DFT results

tetragonal NaSb2NbO6 (P4mm, No. 99), under an applied pressure of 1 GPa | PBE+D3(BJ) (remark: doubtful) | shortest Sb–neighbor distance in the first coordination shell: 1.998 Å
MgZnSnO4 (Imma), +1.6% biaxial strain in the (001) plane | SevenNet-l3i5 (machine-learned potential) | average volume per atom: 12.0 A^3/atom
monoclinic PtCoSi2 (P21, No. 4) | r²SCAN | calculated VBM–CBM gap: 0.00 eV
tetragonal AlGaCo6 (P4/mmm, No. 123), under an applied pressure of 1.5 GPa | GGA-PBEsol | density of states N(E) averaged over approximately E_F ± 0.2 eV: 1.580 states/eV per atom | near-E_F spin polarization: -79.66 % | maximum local spin moment: 1.333 μB
In2O3 (Pbcn), +6.75% shear strain between [010] and [100] | GGA-PBEsol | calculated E_g (direct): 0.679 eV; vs observed: unstrained In2O3 (cubic, Ia-3): band gap 2.8 eV (direct)
trigonal AlInP2 (P3m1, No. 156) | PBE+D3 | calculated VBM–CBM gap: 1.48 eV; vs observed: Al0.5In0.5P (alloy, F-43m): smallest direct gap 2.61 eV (film, 6e+17 carriers per cm³, p-type cladding layer in laser structure, photoreflectance)
trigonal NbRuN (P3m1, No. 156) | MACE-MPA-0 (machine-learned potential) (remark: doubtful: it relaxed to a cell whose proportions differ from the given one's by over 8%) | average volume per atom: 12.3 A^3/atom
tetragonal Al2InGaN4 (P4/mmm, No. 123) | GGA-PBEsol | bulk modulus B_0: 221 GPa